Computed values

With r²SCAN+rVV10//rev-vdW-DF2, we obtain for the reaction Ru(Me-amd)2(CO)2(g) + 5 CH3CH(CH3)OH(g) → Ru(s) + 5 CH3C(CH3)O(g) + 2 CH2CO(g) + 2 N2(g) + 6 CH4(g) (Me-amd: N,N'-dimethylacetamidinate) (remark: this method missed its lab check, putting depositions too far uphill) a reaction energy (electronic) of 1.92 eV, a free energy change of the reaction at 200 °C, 1 bar of each gas of -5.62 eV, a free energy change of the reaction at 300 °C, 1 bar of each gas of -6.98 eV and a free energy change of the reaction at 400 °C, 1 bar of each gas of -8.32 eV.
With r²SCAN+rVV10, we obtain for a parallel-plate capacitor of wurtzite-type Al0.67Sc0.33N(0001) with both Al(111) plates grounded (8 cation planes thick, ordered alloy with zigzag chains of the rarer cation, fcc Al strained to fit the film, abrupt single-domain model, with 1/3 F added for each outermost cation at its top interface, polarized toward the top interface) (remark: not checked against measurements) a mean bulk cation–anion polar displacement along the out-of-plane direction of 0.50 Å.
Calculations on a Zn atom (bonded to 4 O; to 5 O without the defect; 2.50 Å from the defect) at an O vacancy holding one H (charge -1; as H on metal; the missing O was bonded to 2 In, 1 Ga and 1 Zn; nearest metals In at 1.6 Å, In at 2.0 Å, Zn at 2.2 Å, Ga at 3.3 Å and Ga at 3.4 Å) in amorphous InGaZnO4 with r²SCAN (remark: such values missed their lab check; a learned potential made the glass; metals trap two of the electrons, and in HSE06 such forms are almost never as stable as charge +1) yield a ⁶⁷Zn quadrupole coupling C_Q (eQV_zz/h) of 35.6 MHz and an electric-field-gradient (EFG) asymmetry η of 0.56.
Calculations on the gas-phase reaction TiCp2Cl2 + H2 → TiCpHCl2 + CpH with transition-state theory on CCSD(T)//PBE0-D3(BJ) (remark: not checked against measurements) yield a log10 of the rate per molecule in s⁻¹ at a co-reactant partial pressure of 100 Pa and 200 °C of -17.4, a log10 of the rate per molecule in s⁻¹ at a co-reactant partial pressure of 100 Pa and 300 °C of -13.6 and a log10 of the rate per molecule in s⁻¹ at a co-reactant partial pressure of 100 Pa and 400 °C of -11.0.
With HSE06, we obtain for Al on Hf's site next to a vacancy of O in monoclinic HfO2 in P21/c (charge +2, spin 1/2, on the O site with 3 Hf at a mean 2.08 Å, about C1 symmetry, nucleus: Hf with 6 O at 2.02 to 2.18 Å, 2.13 Å from the atom with the most spin) (remark: the isotropic part lacks core polarization) a smallest-magnitude principal value of the ¹⁷⁷Hf hyperfine tensor of -21.4 MHz, an intermediate-magnitude principal value of the ¹⁷⁷Hf hyperfine tensor of -22.3 MHz and a ¹⁷⁷Hf HFC principal value A_ii (greatest in magnitude) of -24.2 MHz.
With rev-vdW-DF2//r²SCAN+rVV10, we obtain for Hf(MeCp)2Me(OMe) adsorbed on amorphous SiO2 with 4.1 OH per nm² (coverage 0.69 per nm², intact) (remark: the same calculation in r2SCAN+rVV10 missed its lab check; one small patch, and a learned potential made the glass; the surface is metastable, as it has a lower form) an adsorption energy, negative when adsorption is favourable of -1.32 eV.
Calculations on gaseous Mg(SMe)2 (name: bis(methanethiolato)magnesium) with ωB97X-D3(BJ) yield an E_ZPE of 2.133 eV.
Calculations on a Cl atom (bonded to Si and Co of the surface) of reacted WCl5 (split into Cl2W (on Co and Si), 2 × Cl (on Si) and Cl (on Co and Si)) on clean Si-Co-Si trilayer-terminated CoSi2(111) (coverage 0.91 per nm²) with RPBE ΔSCF on r²SCAN+rVV10 geometries (remark: not checked against measurements; other products may be lower) yield a Cl 2p3/2 binding energy plus the adsorbate-free surface's work function minus the 2p3/2 binding energy of Cl bonded to H in gaseous HCl of -3.68 eV.
With r²SCAN+rVV10, we obtain for an inhibitor layer of butyltrihydroxysilane (bound by Si(nBu)(OH)3 → SiC4H11O3* + ½ H2) on bare Mo(110) surface (1.54 nm² cell) (remark: this method missed its lab check on layers' densities and losses) a reaction energy per newly adsorbed molecule as the surface density rises from 3.9 to 4.6 molecules/nm² of -2.61 eV.
With r²SCAN+rVV10, we obtain for one Na atom on free-standing monolayer 1H-MoS2 with three empty S columns about one ring (at the transition state for passing through) a normal distance to the central plane of the 2D layer of 0.00 Å, an electrons lost by Na according to Bader charge analysis of 0.75 e, a Hirshfeld moment on Na of 0.00 μB, a total magnetic moment of 1 μB, a nearest-neighbour Na–Mo distance of 2.38 Å and a deformation energy, E_def, of the 2D sheet of 1.96 eV.
Calculations on interstitial Rh in diamond cubic Si in Fd-3m (charge 0, spin 1/2, about C2v symmetry, nucleus: Si with 4 Si at 2.35 to 2.36 Å, 4.44 Å from the atom with the most spin, mean of 4 alike) with PBEsol on HSE06 geometries (remark: not a gapped ground state in this method; sensitive to the k-mesh; the isotropic part lacks core polarization) yield an isotropic part of the ²⁹Si hyperfine tensor of -8.79 MHz and an anisotropic ²⁹Si hyperfine constant b (A∥ = a + 2b) of -1.46 MHz.
Calculations on an O atom (in C9H21O3Ti; bonded to C and Ti; one of 3 alike) of the adsorbed product of the step N-H* + Ti(OiPr)4 → N-Ti(OiPr)3* + iPrOH on β-Si3N4 (0001) with surface densities of 6.0 nm⁻² for NH2 and 6.0 nm⁻² for NH (coverage 0.67 per nm²) with r²SCAN on r²SCAN+rVV10 geometries (remark: the product may have lower forms) yield a Q_Bader of O (ground state) of -1.16 e, a QTAIM charge of O in the presence of the core hole, including the hole's charge of -0.70 e, a Bader electron gain ΔN of the adsorbate in response to core ionization (overestimates the transferred charge) of 0.19 and an initial-state ΔBE(O 1s) range across like atoms (max − min) of 0.13 eV.
With r²SCAN-D4//ωB97X-D3(BJ), we obtain for gaseous ZrCl3(OPh) (name: trichloro(phenoxo)zirconium) (remark: not checked against measurements) an ionisation energy (vertical) of 8.76 eV, an adiabatic ionization energy of 8.34 eV, an electron affinity at the fixed neutral geometry of 0.61 eV, an AEA of 1.28 eV and a vertical photodetachment energy of the anion of 2.08 eV.
Calculations on wurtzite AlN with 16.7% Lu on the cation sublattice ((0001) film at -2% biaxial strain, one quasi-random Al40Lu8N48 cell, single domain) with r²SCAN+rVV10 (remark: not checked against measurements) yield a piezoelectric modulus e33 of 1.36 C m⁻², a piezoelectric modulus e31 of -0.75 C m⁻², a piezoelectric modulus e15 of -0.47 C m⁻² and an effective e31 of a clamped film of -1.26 C m⁻².
With r²SCAN+rVV10, we obtain for beryllium-doped HfO2 in the polar Pca2_1 phase, Be on 3.12% of cation sites with compensating V_O on 1.56% of O sites ((111) film at 0% biaxial strain, one quasi-random Hf31BeO63 cell, single domain, axis 1 the long one and 3 along the polarization as counted from fluorite) a frozen-ion piezoelectric constant e33 of 0.59 C m⁻², an e33, ionic part of -2.29 C m⁻² and a clamped-ion elastic constant C33 of 450 GPa.
With r²SCAN, we obtain for an added La atom in organosilicate glass (SiCOH), methyl-to-silicon ratio 2:3 (charge +2, mean over cells' lowest sites) (remark: the glass is a bond-switching model) an electrons lost by La according to Bader charge analysis of 1.76 e and a total magnetic moment of 1 μB.